{"compound": "wurtzite ZnO", "space_group": "P63mc", "system": "interstitial N, charge +2, spin 1/2, about Cs symmetry, nucleus: Zn with 3 O at 1.89 to 1.96 Å and 1 N at 1.97 Å, 1.97 Å from the atom with the most spin", "method": "r2SCAN on HSE06 geometries", "remark": "this charge is never the stable one; the isotropic part lacks core polarization", "isotropic ⁶⁷Zn hyperfine coupling a [MHz]": -14.6, "axial ⁶⁷Zn hyperfine coupling b (A∥ = a + 2b) [MHz]": 0.82}